Formula & Symmetry & System & Functional & Result \\
\hline
monoclinic Cu$_{2}$CdSnSeTe$_{3}$ & Cm & +3% axial strain in the [010] direction & r2SCAN+SOC & mean density of states in a window of roughly ±0.2 eV centred on E$_{F}$ 0.023 states/eV per atom; strain energy 4.492 meV atom⁻¹; uniaxial tensile stress (negative in compression) 1.653 GPa \\
tetragonal Sc$_{2}$ZrZn & P4/mmm & - & PBEsol & formation energy from the elements -0.2 eV per atom \\
Sr4Se3Te & I4/mmm & - & PBEsol & Debye characteristic temperature from elastic data 249.4 K \\
cubic PdIn$_{2}$ & Fm$\bar{3}$m & - & r2SCAN & a-axis length 6.394 Å; density ρ 8.538 g/cm3; average nearest-neighbor distance ⟨d$_{NN}$⟩ 2.769 Å \\